NH4V3O8 (P2_1/m); r2SCAN+rVV10; mean Bader basin volume (N) 14.9 Å³; mean Bader basin volume (H) 2.7 Å³; mean Bader basin volume (V) 6.7 Å³; mean Bader basin volume (O) 14.4 Å³
Ba3Ir2NbO9 (P63/mmc); r2SCAN; bulk over shear modulus 2.31; longitudinal sound speed 5.41 km/s; transverse sound speed 2.84 km/s; mean sound speed 3.17 km/s; Debye temperature 394 K; minimum lattice thermal conductivity 1.1 W/(m K)
Ba2ZnHfTe5 (Cmc2_1); r2SCAN+rVV10; nearest neighbours (Zn–Te) 2.57 Å; nearest neighbours (Hf–Te) 2.84 Å; nearest neighbours (Ba–Te) 3.38 Å
Ti2IrSe6 (C2/m); r2SCAN+rVV10; wavelength (dip in reflectance) 660 nm; reflectance (dip in reflectance) 34 %
MgPt(BO3)2 (R-3); r2SCAN; electron mass (in the ab plane) 2.9 m_e; electron mass (along c) 6.2 m_e
Y2Ir2In (Immm); r2SCAN; electrons per atom (filled shells, In 5p) 2.3; band centre from the Fermi level (filled shells, In 5p) -3.03 eV
HfV2 (I4/mmm); r2SCAN; plasma frequency 3.52 eV; rms Fermi velocity 3.00 ×10⁵ m/s; resistivity times mean free path 13.1 ×10⁻¹⁶ Ω m²; lowest plasma frequency 3.24 eV; highest plasma frequency 3.66 eV; resistivity times mean free path along best axis 12.0 ×10⁻¹⁶ Ω m²
Bi3GaSb2O11 (Pc); r2SCAN shifted to the HSE06 gap; onset of direct absorption at 1 per μm 4.34 eV; computed onset above band gap 0.09 eV; onset of direct absorption at 10 per μm 4.89 eV; direct absorption at 589 nm 0.00 per μm; efficiency of an ideal solar cell 0.5 μm thick by direct absorption 0.0 %